First-principles data

NbMoC2 (P-62m) was studied in WC, where its electronic density of states near the Fermi level (within about 0.4 eV) equals 0.566 states/eV per atom and its E_mix (ref. MoC and NbC, both P-6m2) equals 9.377 meV/atom.